formula  case  functional  remark  segregation energy from an interstitial site in bulk Si (negative if bound) (most stable site) [eV]
interstitial Cu at the Σ5 (210)[001] symmetric tilt grain boundary in diamond-cubic Si  charge state +1, single solute atom in a 0.99 nm² boundary cell  hybrid DFT (HSE06)  not checked against measurements; no finite-size charge correction  -0.51